First-principles data

Crystal & Space group & Case & Method & Remark & Spin-spin contribution to the zero-field splitting D [MHz] & Spin-spin ZFS parameter abs(E$_{SS}$) [MHz] \\
\hline
4H-carborundum & P6$_{3}$mc & complex formed by a N-on-C substitution and a vacant Si site, 4H polytype, charge -1, spin 1, on the hexagonal site of C and the quasi-cubic site of Si, about Cs symmetry & r2SCAN on HSE06 geometries & such values missed their lab check; not corrected for spin contamination & 2004 & 238 \\